Calculated properties

With r²SCAN+rVV10, we obtain for the reaction aniline → C6H6N* + H* (by C-H scission) on Ru(0001)-(1×1)-H with H in fcc sites (1.01 nm² cell) a QTAIM charge of the reacting C atom at the transition state of -0.19 e and a QTAIM charge of the reacting H atom at the transition state of -0.02 e.
With r²SCAN+rVV10, we obtain for the reaction C2H5O* → C2H4O + H* at a full inhibitor layer of ethanol (bound by EtOH → C2H5O* + ½ H2; 4.7 per nm²) on pristine Cu(111) (1.48 nm² cell) a QTAIM charge of the reacting C atom at the transition state of 0.83 e, a QTAIM charge of the reacting O atom at the transition state of -1.22 e and a QTAIM charge of the reacting H atom at the transition state of -0.25 e.
With r²SCAN+rVV10, we obtain for the reaction C-H* + RuO4 → C-(RuO4·H)* at a full inhibitor layer of butyl(dimethylamino)dimethylsilane (bound by SiMe2(nBu)(NMe2) + H* → SiC6H15* + C2H7N; 0.7 per nm²) on SiOCH model surface of methylated a-SiO2 (2.8 Si-CH3/nm², 1.4 OH/nm²) (1.45 nm² cell) (remark: one patch of a glass that a learned potential made; the slab may have a lower form) a QTAIM charge of the reacting C atom at the transition state of -0.86 e and a QTAIM charge of the reacting H atom at the transition state of 0.43 e.